Simulation summary

ZnN2F2 in C2/m | LDA | average volume per atom 12.6 Å³ per atom
zinc-blende SiGe, at 3 GPa | PBEsol | average volume per atom 20.5 Å³ per atom
InAu2 in Fd-3m, #227 | HSE06 | wavenumber of the lowest-lying optical phonon at the Brillouin zone centre (negative if imaginary) -52.92 cm^-1
Ta2NiAl3 in R-3m | EAM (force field) (remark: doubtful: it relaxed to a cell whose proportions differ from the given one's by over 8%) | isotropic shear modulus μ (Hill approximation) 36.23 GPa | Hill Young's modulus E_H 98.99 GPa | elastic stiffness coefficient c11 168.0 GPa | elastic stiffness coefficient c12 97.12 GPa | elastic stiffness coefficient c13 97.25 GPa | elastic stiffness coefficient c33 194.1 GPa